Calculated properties

Calculations on Zn4Si (space group I-42m) with HSE06 hybrid DFT yield a density of states N(E) averaged over approximately EF ± 0.2 eV of 0.247 states/eV per atom. Calculations on MoGeSi (space group P4/mmm) with HISS+SOC yield a density of states N(E) averaged over approximately EF ± 0.2 eV of 0.049 states/eV per atom. With r2SCAN meta-GGA, we obtain for γ-titanium aluminide (space group P4/mmm) a density of states N(E) averaged over approximately EF ± 0.2 eV of 0.790 states/eV per atom, a Fermi velocity averaged over the Fermi surface of 4.109 10⁵ m/s, a free-carrier plasma energy averaged over all directions of 4.987 eV, an unscreened plasma energy in the basal plane of 5.187 eV, an unscreened plasma frequency along c of 4.563 eV and a ρ × λ (directional average) of 9.178 10⁻¹⁶ Ω m². Calculations on CoNiB2 (space group Amm2) (at 12 GPa) with optB88-vdW yield a density of states N(E) averaged over approximately EF ± 0.2 eV of 0.499 states/eV per atom and a Fermi velocity averaged over the Fermi surface of 3.383 10⁵ m/s. Calculations on AlPtFeMn (space group F-43m) with r2SCAN+rVV10 (remark: doubtful: the run may have ended in a false, metastable or unconverged electronic or spin state) yield a density of states N(E) averaged over approximately EF ± 0.2 eV of 1.288 states/eV per atom, a Fermi velocity averaged over the Fermi surface of 2.163 10⁵ m/s, a spin polarization near EF of -68.68 % and a largest on-site spin moment of 3.501 μ_B. Calculations on MnCr2Ta (space group F-43m) (biaxially strained by +1.2% in the (111) plane) with r2SCAN meta-GGA yield a density of states N(E) averaged over approximately EF ± 0.2 eV of 0.502 states/eV per atom, a Fermi velocity averaged over the Fermi surface of 2.524 10⁵ m/s, an E(ε) − E(0) of 3.979 meV/atom and an average in-plane stress (tensile positive) of 4.170 GPa. With DFT-LDA, we obtain for MgRh5 (space group Cmmm) a density of states N(E) averaged over approximately EF ± 0.2 eV of 1.184 states/eV per atom. With HSE06 hybrid DFT, we obtain for IrLaAs (space group I41md) (biaxially strained by -1% in the (100) plane) a density of states N(E) averaged over approximately EF ± 0.2 eV of 0.421 states/eV per atom, an E(ε) − E(0) of 1.208 meV/atom and an average in-plane stress (tensile positive) of -1.321 GPa. Calculations on Hf2TiMnAl3 (space group P6mm) with r2SCAN meta-GGA (remark: doubtful) yield a density of states N(E) averaged over approximately EF ± 0.2 eV of 0.468 states/eV per atom, a spin polarization near EF of 39.85 % and a largest on-site spin moment of 3.416 μ_B. With r2SCAN meta-GGA, we obtain for PtRuW2 (space group Cmmm) a density of states N(E) averaged over approximately EF ± 0.2 eV of 0.525 states/eV per atom, a Fermi velocity averaged over the Fermi surface of 5.803 10⁵ m/s, a free-carrier plasma energy averaged over all directions of 6.578 eV and a ρ × λ (directional average) of 8.697 10⁻¹⁶ Ω m². With r2SCAN meta-GGA, we obtain for Cu4SSeTe2 (space group P3m1) (biaxially strained by +2% in the (10-10) plane) a density of states N(E) averaged over approximately EF ± 0.2 eV of 0.726 states/eV per atom, an E(ε) − E(0) of 3.564 meV/atom and an average in-plane stress (tensile positive) of 1.328 GPa. Calculations on Al3CuCo2 (space group Cmmm) with DFT (PBEsol) yield a density of states N(E) averaged over approximately EF ± 0.2 eV of 0.587 states/eV per atom, a G_Hill of 50.87 GPa, an E_VRH of 138.8 GPa, a Hill-averaged Poisson ratio of 0.365, an isotropic aggregate VP of 6.222 km/s and a vt (polycrystal) of 2.872 km/s. Calculations on MgSr3N (space group Pm-3m) with r2SCAN+D3(BJ) yield a density of states N(E) averaged over approximately EF ± 0.2 eV of 0.707 states/eV per atom. With DFT-LDA, we obtain for Sc2HfCdC (space group P4/mmm) a density of states N(E) averaged over approximately EF ± 0.2 eV of 0.771 states/eV per atom. With DFT (PBEsol), we obtain for TaYAs (space group I4/mmm) ((001) plane strained biaxially by +2.25%, remaining dimensions unchanged) a density of states N(E) averaged over approximately EF ± 0.2 eV of 0.639 states/eV per atom, an E(ε) − E(0) of 18.79 meV/atom and an average in-plane stress (tensile positive) of 6.360 GPa. Calculations on ZrTaC2 (space group Pmmn) (with the lattice vectors of TaNbC2) with DFT (PBEsol) yield a density of states N(E) averaged over approximately EF ± 0.2 eV of 0.263 states/eV per atom. With r2SCAN meta-GGA, we obtain for CoWZrSi2 (space group I-4m2) (biaxially strained by -1.5% in the (110) plane) a density of states N(E) averaged over approximately EF ± 0.2 eV of 0.577 states/eV per atom, a spin polarization near EF of -18.99 %, a largest on-site spin moment of 1.499 μ_B, an E(ε) − E(0) of 8.312 meV/atom and an average in-plane stress (tensile positive) of -5.880 GPa. Calculations on GaPtGe (space group F-43m) with HSE06 hybrid DFT yield a density of states N(E) averaged over approximately EF ± 0.2 eV of 0.267 states/eV per atom and a Fermi velocity averaged over the Fermi surface of 11.59 10⁵ m/s. With DFT (PBEsol), we obtain for AlCr2B (space group P63/mmc) (+1.6% [11-20] uniaxial strain, lateral dimensions fixed) a density of states N(E) averaged over approximately EF ± 0.2 eV of 0.889 states/eV per atom, an E(ε) − E(0) of 2.715 meV/atom and a σ (uniaxial, tension positive) of 4.826 GPa. Calculations on Mg3Sc2Au2Zn (space group P-4m2) with r2SCAN+SOC yield a density of states N(E) averaged over approximately EF ± 0.2 eV of 0.458 states/eV per atom. Calculations on CdCuZn2 (space group P4/mmm) with r2SCAN meta-GGA yield a density of states N(E) averaged over approximately EF ± 0.2 eV of 0.183 states/eV per atom, a free-carrier plasma energy averaged over all directions of 8.323 eV, an unscreened plasma energy in the basal plane of 8.585 eV, an unscreened plasma frequency along c of 7.771 eV, a ρ × λ (directional average) of 11.05 10⁻¹⁶ Ω m² and a basal-plane ρλ of 10.44 10⁻¹⁶ Ω m². With HSE06 hybrid DFT, we obtain for PtCaN (space group P42/mmc) (biaxially strained by +3% in the (110) plane) a density of states N(E) averaged over approximately EF ± 0.2 eV of 0.245 states/eV per atom, an E(ε) − E(0) of 9.828 meV/atom and an average in-plane stress (tensile positive) of 3.072 GPa. Calculations on B2 PdMn (biaxially strained by +1% in the (110) plane) with HISS (remark: not the ground state) yield a density of states N(E) averaged over approximately EF ± 0.2 eV of 0.316 states/eV per atom, a spin polarization near EF of -14.05 %, a largest on-site spin moment of 4.561 μ_B, an E(ε) − E(0) of -1.525 meV/atom and an average in-plane stress (tensile positive) of 0.969 GPa. As measured, unstrained PdMn (CuAuI type, P4/mmm) has an ordered moment of 4.4 μB (for Mn, 298 K, neutron diffraction). Calculations on AgFeSr2O6 (space group R-3) with HSE06 hybrid DFT yield a density of states N(E) averaged over approximately EF ± 0.2 eV of 0.176 states/eV per atom, a spin polarization near EF of -8.48 % and a largest on-site spin moment of 3.152 μ_B.